Simulation summary

N atom at the Σ3 twist boundary on the (110) plane of bcc Mo, most stable interstitial site, solute coverage of 1 atom per 0.84 nm² by r²SCAN (remark: this method missed its lab check) -> ΔE_seg from a bulk Mo interstitial site (negative = attractive) -1.38 eV
N at the Mo(110)/TaN(0001) coincidence interface with Ta-terminated WC-type TaN, most stable interstitial site, one solute atom per 1.05 nm², matched at 15:14 surface cells, rotated by 0.4°, TaN strained by 1.4% and -0.7% by r²SCAN (remark: not checked against measurements; an idealized interface, with no sites tried inside the TaN) -> ΔE_seg from a bulk Mo interstitial site (negative = attractive) -2.42 eV
O segregant at the N-terminated Mo(110)/TiN(111) coincidence interface, solute coverage 1 atom per 0.98 nm², 14:13 coincidence cell, 0.8° rotation, TiN strained 0.2% and -2.7% by r²SCAN (remark: not checked against measurements; an idealized interface, with no sites tried inside the TiN) -> segregation energy at the most stable site, relative to an interstitial site in bulk Mo (negative = favorable segregation) -2.16 eV